AlMnSi (I4mm) by DFT (r2SCAN) → electronic permittivity by r2SCAN 19.04
Ga3AlTeSe3 (P3m1) by DFT (r2SCAN) → electronic permittivity by r2SCAN 6.95
Al4AsSb3 (P-43m) by DFT (r2SCAN) → electronic permittivity by r2SCAN 9.79
GeS2 (I-42d) by DFT (r2SCAN) → electronic permittivity by r2SCAN 5.32
GeKNbO5 (Pna21) by DFT (r2SCAN) → electronic permittivity by r2SCAN 3.47
Cs8ZnIn10 (P4/nnc) by DFT (r2SCAN) → electronic permittivity by r2SCAN 9.93
poly(triazine imide) (C2HN3) (P63/mcm) by DFT (r2SCAN) → electronic permittivity by r2SCAN 3.21
RuSi2 (Cmce) by DFT (r2SCAN) → electronic permittivity by r2SCAN 17.89
CuIn2LiTe4 (I-42m) by DFT (r2SCAN) → electronic permittivity by r2SCAN 8.95
B6BaGe2 (R3m) by DFT (r2SCAN) → electronic permittivity by r2SCAN 8.26
BiO3RbSr (P213) by DFT (r2SCAN) → electronic permittivity by r2SCAN 3.16
AsBeGaTe (P3m1) by DFT (r2SCAN) → electronic permittivity by r2SCAN 8.99